Computed values

AsNb2P (space group Cm, monoclinic) by PET-OMat-S (machine-learned potential) => atomic volume 17.0 Å³ per atom